First-principles data

Within r2SCAN+rVV10//rev-vdW-DF2, the reaction Ru(dmbd)(CO)3* → Ru(CO)3* + dmbd* on Ru(10-11) (dmbd: 2,3-dimethylbutadiene) (remark: the same calculation in rev-vdW-DF2 missed its lab check; it probably has a faster way to split; only an estimate, as no saddle converged) is found to have an E_a from the adsorbed reactant of 0.65 eV and a transition-state energy referenced to the vapor-phase reactant of -4.52 eV. A Ga atom (with a share of the trapped electrons; neighbours O at 1.90, 1.98, 2.03 and 2.18 Å; nearest metal Ga at 2.53 Å; 1.55 Å from the defect) at an O vacancy holding one H (charge -1; as H on metal; the missing O was bonded to 3 Ga; nearest metals Ga at 1.4 Å, Ga at 1.6 Å, Ga at 2.2 Å, Ga at 3.4 Å and Zn at 3.4 Å) in amorphous GaZnO_x (Ga/Zn = 2/1) was studied in r²SCAN (remark: such values missed their lab check; a learned potential made the glass; metals trap two of the electrons, and in HSE06 such forms are almost never as stable as charge +1), where its ⁷¹Ga NMR quadrupolar coupling parameter C_Q equals -17.8 MHz and its electric-field-gradient (EFG) asymmetry η equals 0.49. monoclinic (P21/c) Hf0.5Zr0.5O2 with Co on 6.25% of the cation sites and compensating vacancies on 3.12% of the O sites (stress-free, one quasi-random Hf15Zr15Co2O62 cell) was studied in r2SCAN+rVV10, where its effective coordination number of cobalt equals 5.5, its d_mean(Co), bond length equals 2.111 Å, its effective coordination number of hafnium equals 6.6, its d_mean(Hf), bond length equals 2.121 Å, its effective coordination number of zirconium equals 6.5 and its d_mean(Zr), bond length equals 2.131 Å. the first transition state in the aqueous oxidation of the Si-Si bond of Si(SiH3)F2-SiH3 (a cluster model of silicon) by H2O2 (3 further explicit waters, etchant at 1 mol/L, multistep oxidation; at this point: Si-O forms and H transfer) was studied in B3LYP-D4/C-PCM, where its interatomic distance r(Si-Si) for the bond to the departing group equals 2.362 Å, its imaginary frequency magnitude equals 347 cm-1, its r(Si–O, forming) equals 1.916 Å and its angle θ between the incipient bond and the bond to the leaving group (LG) equals 87 deg. Within rev-vdW-DF2, CH2 adsorbed on the Ir(111) surface precovered with 7.8 × 10^14 CO/cm² (supercell area of 1.03 nm²) (remark: this method missed its lab check on clean surfaces; the layer rearranges into a higher form than its reference, and a lower one may exist) is found to have a formation energy relative to CH4(g) and H2(g) of 1.05 eV. Within r²SCAN, an O atom (bonded to 3 Ga; 2.87 Å from the defect) at an O vacancy (charge +2; the missing O was bonded to 1 In, 1 Ga and 1 Zn; nearest metals Zn at 2.4 Å, In at 2.5 Å, Ga at 2.7 Å, Zn at 3.0 Å and In at 3.2 Å) in a-InGaZnO4 (low density, 5.53 g/cc) (remark: such values missed their lab check; a learned potential made the glass) is found to have a ¹⁷O NMR quadrupolar coupling parameter C_Q of -4.03 MHz and an electric-field-gradient (EFG) asymmetry η of 0.77. Within RPBE, Ru-substituting S at the [001] symmetric tilt Σ5 (210) grain boundary in CsCl-type RuAl (area per solute atom of 1.19 nm²) (remark: not checked against measurements) is found to have a Rice-Wang change in cleavage work per impurity atom (negative when embrittling), impurity at its minimum-energy site on either cleaved surface of -1.26 eV. Substitutional gold on the aluminum site in α-aluminum oxide (net charge -2, off-centre Au in the optimised geometry) was studied in r²SCAN, where its length of each of the 3 shortest Au–O contacts, counting neighbors of Au and of its unrelaxed position equals 2.08 Å, its k_stretch(Au–O) for the 3 nearest O neighbouring Au or its starting site equals 10.6 eV/Å², its Au–O distance (4th to 6th nearest O among the neighbors of Au and of its initial site) equals 2.66 Å and its Au–O stretching force constant for the 4th to 6th nearest O among the neighbors of Au and of its initial site equals 2.3 eV/Å². The reaction N-H* + Si(nPr)(OMe)3 → N-Si(nPr)(OMe)2* + MeOH (Si(nPr)(OMe)3 = trimethoxy(propyl)silane) on AlN(0001) slab in which three of every four top aluminum atoms carry NH2 and the fourth carries NH3 (surface cell area 1.00 nm²) was studied in rev-vdW-DF2//r2SCAN+rVV10 (remark: not checked against measurements; the polar slab has an unscreened field), where its energy change of reaction from isolated reactants to adsorbed products equals 0.40 eV, its ΔE_rxn (separated reactants → separated products) equals 0.78 eV, its ΔE, separated reactants → separated products, annealed surface equals 0.55 eV and its desorption energy of the gaseous by-product equals 0.37 eV. the Σ33 (225)[1-10] symmetric tilt grain boundary in diamond-cubic Si was studied in r²SCAN (remark: not checked against measurements), where its ideal work of separation referenced to relaxed pristine surfaces equals 2.63 J/m^2 and its work of separation of the perfect crystal along the grain boundary planes equals 3.41 J/m^2. The reaction MoF6 → MoF5* + F* at a full inhibitor layer of acetic acid (bound by AcOH + OH* → C2H3O2* + H2O; 3.4 per nm²), less one molecule per cell, on a-SiO2 (4.1 OH/nm²) (surface cell area 1.45 nm², p = 10 Pa) was studied in transition-state theory on rev-vdW-DF2//r2SCAN+rVV10 (remark: not checked against measurements; an unconfirmed saddle; one patch of a glass that a learned potential made; the product can fall back, so it assumes a further step that takes 1 s; the slab has a lower form; with estimated vibrations), where its log10(net TOF / s⁻¹) at 250 °C, without competing reactions equals -14.1, its log10(net TOF / s⁻¹) at 400 °C, without competing reactions equals -13.9 and its log10(net TOF / s⁻¹) at 550 °C, without competing reactions equals -13.7. Within RPBE on rescaled r2SCAN geometries, decohesion at a (111) layer of silicon atoms substituting for copper in copper (Fm-3m) (Si areal density 4.52 nm⁻², i.e. 1 per 4 in-plane primitive cells, uncharged cell, interlayer spacing 2.06 Å at the cut) (remark: not checked against measurements) is found to have a relaxed work of separation W_sep (both surfaces combined) of 2.01 J/m^2.